Simulation summary

crystal	space group	system	method	remark	result
orthorhombic BiLuO3	No. 62	O vacancy defect, Wyckoff 8d, x = 0.18, y = 0.56, z = 0.67	r2SCAN with HSE06 band edges	further charges may be stable	ZPL energy for hole capture by the 0 charge state 2.00 eV; structural relaxation energy after a defect of charge 0 captures a hole 0.72 eV; average phonon energy ⟨ħω⟩ for hole trapping at a defect of charge 0 41 meV; lower bound on the Huang–Rhys factor S for hole capture in charge state 0 17.5; classical barrier ΔE_b for non-radiative hole capture in the 0 charge state 0.56 eV; luminescence band maximum for radiative capture of a hole by the defect with charge 0 1.27 eV
Cu3VTeS3	R3m	(11-20) surface, ending in Cu over S	DFT-r2SCAN	-	γ_surf 0.7 J/m^2
rhombohedral BaO3Ti	No. 160	Dy atom occupying a Ba lattice site, at the chemical potential limit most favorable to the defect	r2SCAN with HSE06 band edges	further charges may be stable	defect formation energy of the +1 charge state for E_F at the valence band edge -2.91 eV
orthorhombic CaTiO3	Pnma	(010) surface, ending in CaO over O, from the bulk band edges	DFT-r2SCAN	-	E_vac − E_CBM 1.6 eV
monoclinic Mg4NiO5(101) slab	No. 12	Mg4NiO5 termination above Mg4NiO5, from the bulk band edges	r2SCAN+U	-	E_vac − E_CBM 1.0 eV
monoclinic BiTe2	No. 12	-	DFT-HSE06	-	calculated monolayer band gap 1.18 eV
orthorhombic Br5Cs2Tl(101) slab	No. 62	CsTlBr termination above Br	r2SCAN+rVV10	-	energy of filled surface states above the top of the valence band 0.70 eV; energy of the lowest unoccupied surface state below the CBM 0.48 eV; mean of the two principal surface stresses (tension positive) 0.2 N/m
PdGeS3	C2/m	Ge on S's site, site 4i at 0.42 0 0.71, in the growth that favours it most	r2SCAN+rVV10 with HSE06 band edges	further charges may be stable	defect formation energy of the +2 charge state for E_F at the valence band edge 1.10 eV; defect formation energy of the +1 charge state for E_F at the valence band edge 1.72 eV; defect formation energy of the 0 charge state for E_F at the valence band edge 2.42 eV; defect formation energy of the -1 charge state for E_F at the valence band edge 4.07 eV; defect formation energy of the -2 charge state for E_F at the valence band edge 5.96 eV
tetragonal Cu2HgSnTe4	No. 121	neutral Te vacancy defect, Te-rich growth conditions	r2SCAN+rVV10	ends as Hg on Te's site beside a vacancy of Hg	formation energy of the unrelaxed defect 2.79 eV; total magnetic moment change ΔM 0.0 μB
columbite-type MgO6V2	-	Si atom occupying a vanadium lattice site	r2SCAN with HSE06 band edges	further charges may be stable	emission linewidth at 300 K for electron capture by the 0 charge state 0.63 eV
SnB2O3F2	P31m	F on O's site	r2SCAN+rVV10 with HSE06 band edges	further charges may be stable	(0/+) level relative to the valence band maximum 4.16 eV; (0/+) level's depth below the conduction band minimum 1.64 eV
monoclinic As3Be2PSi2	No. 5	C atom occupying an As lattice site, direct coordinates 0.25 0.26 0.77, Wyckoff symbol 4c	r2SCAN with HSE06 band edges	-	(-/0) level relative to the valence band maximum 0.05 eV; (-/0) level's depth below the conduction band minimum 1.56 eV
C10H20CaN2O8S2	P-1	(011) surface, ending in O over 2 H	r2SCAN+rVV10	-	outward relaxation of surface O atoms relative to the slab center 0.01 Å
hexagonal Cu3Sn(0001) slab	No. 194	Cu3Sn termination above Cu3Sn	DFT-r2SCAN	-	outward relaxation of surface Cu atoms relative to the slab center -0.05 Å; outward relaxation of surface Sn atoms relative to the slab center 0.24 Å
Heusler Ru2MnSi	Fm-3m	(111) surface, ending in Mn over Ru	DFT-r2SCAN	-	E_vac − E_F 4.2 eV
MnCo4Ga5	P4/mmm	(101) surface, ending in CoGa over CoGa and MnGa	DFT-r2SCAN	-	outward relaxation of surface Ga atoms relative to the slab center 0.03 Å; outward relaxation of surface Co atoms relative to the slab center -0.07 Å
monoclinic Mg5O6Zn(131) slab	No. 12	Mg5O6Zn termination above Mg5O6Zn, from the bulk band edges	DFT-HSE06	-	VBM depth below vacuum 5.9 eV
tetragonal Be2SeTe(110) slab	No. 115	a half-occupied layer of Be termination above TeSe, from the bulk band edges	DFT-r2SCAN	-	VBM depth below vacuum 6.1 eV
orthorhombic AsBiSe(210) slab	No. 62	AsBiSe termination above AsBiSe	r2SCAN+rVV10	-	mean of the two principal surface stresses (tension positive) 0.0 N/m
monoclinic FeO(111) slab	No. 12	FeO termination above FeO, from the bulk band edges	r2SCAN+U	-	VBM depth below vacuum 4.0 eV
monoclinic Ag2NiO4Rh(11-1) slab	No. 10	2 O termination above Ag2NiRh	DFT-r2SCAN	-	E_vac − E_F 5.0 eV
La1.25Gd0.75O3	P-3m1	random alloy	DFT-r2SCAN	-	mixing enthalpy 12.3 meV atom⁻¹; alloy interaction parameter 0.131 eV per shared site; density 7.23 g/cm3; deviation from Vegard's law, (V − V_Vegard)/V_Vegard 0.2 %
monoclinic As2O7Ti	No. 15	F atom occupying an O lattice site, at (0.11, 0.18, 0.13), Wyckoff 8f	r2SCAN with HSE06 band edges	-	(-/+) level relative to the valence band maximum 3.31 eV; (-/+) level's depth below the conduction band minimum 1.27 eV
HT-clinoenstatite MgO3Si	-	H interstitial, at the chemical potential limit most favorable to the defect	r2SCAN with HSE06 band edges	-	ΔH_f (E_F = E_VBM + E_g/2) 1.30 eV
tetragonal BaHI	No. 129	neutral H vacancy defect, H-rich growth conditions	r2SCAN+rVV10	-	formation energy of the unrelaxed defect 1.25 eV; total magnetic moment change ΔM 1 μB
rhombohedral In6O12W(0001) slab	No. 148	3 O termination above 3 O and 3 In	DFT-r2SCAN	-	energy of filled surface states above the top of the valence band 0.19 eV; energy of the lowest unoccupied surface state below the CBM 0.16 eV; mean of the two principal surface stresses (tension positive) 3.0 N/m
orthorhombic Bi2O6Se	No. 68	interstitial O, in equilibrium with the host's decomposition products	r2SCAN with HSE06 band edges	further charges may be stable	ΔH_f (E_F = E_VBM + E_g/2) 1.68 eV
tetragonal double perovskite GaO6SbSr2	-	O vacancy defect, Wyckoff position 4e at (0, 0, 0.25)	DFT-HSE06	further charges may be stable	(0/2+) level relative to the valence band maximum 2.40 eV; (0/2+) level's depth below the conduction band minimum 0.84 eV
α-B5CsO8(100) slab	-	O termination above O and BO, from the bulk band edges	DFT-r2SCAN	-	VBM depth below vacuum 8.2 eV
rhombohedral Al2C3N6	No. 167	Ga atom occupying an Al lattice site, in equilibrium with the host's decomposition products	r2SCAN with HSE06 band edges	-	ΔH_f (E_F = E_VBM + E_g/2) 0.62 eV
Rh2MnGa	Fm-3m	(111) surface, ending in Rh over Ga	DFT-r2SCAN	-	E_vac − E_F 4.4 eV
monoclinic NbS4	No. 15	N atom occupying a S lattice site, at (0.23, 0.31, 0.76), Wyckoff 8f	DFT-HSE06	-	(0/+) level relative to the valence band maximum 0.23 eV; (0/+) level's depth below the conduction band minimum 1.38 eV; (-/0) level relative to the valence band maximum 0.99 eV; (-/0) level's depth below the conduction band minimum 0.62 eV